| crystal | symmetry | system | functional | remark | result |
|---|---|---|---|---|---|
| GaN | P6_3mc, hexagonal | Ga-site Cu at a full basal ⟨a⟩ screw dislocation, Burgers vector 1/3⟨11-20⟩, line along ⟨11-20⟩, core structure: shuffle set, in the middle of a six-membered ring, one defect per 12.7 Å of line | HSE06 on r²SCAN geometries | not checked against measurements | most stable charge state (at the core, Fermi level at mid-gap) -1 e; most stable charge state (in the bulk, Fermi level at mid-gap) -1 e; transition level above the bulk valence band (0/-1, at the core) 0.99 eV; transition level above the bulk valence band (+1/0, in the bulk) 0.30 eV; transition level above the bulk valence band (0/-1, in the bulk) 1.01 eV; transition level above the bulk valence band (-1/-2, in the bulk) 2.91 eV |
| Si | Fd-3m, cubic | Hf interstitial at the 90° Shockley partial dislocation, Burgers vector 1/6⟨112⟩, line along ⟨110⟩, glide plane (111), core structure: glide set, with the double-period reconstruction, one defect per 15.4 Å of line | HSE06 on r²SCAN geometries | not checked against measurements | most stable charge state (at the core, Fermi level at mid-gap) 1 e; most stable charge state (in the bulk, Fermi level at mid-gap) 1 e; transition level above the bulk valence band (+2/+1, at the core) 0.27 eV; transition level above the bulk valence band (+1/0, at the core) 0.68 eV; transition level above the bulk valence band (+3/+2, in the bulk) 0.07 eV; transition level above the bulk valence band (+2/+1, in the bulk) 0.25 eV |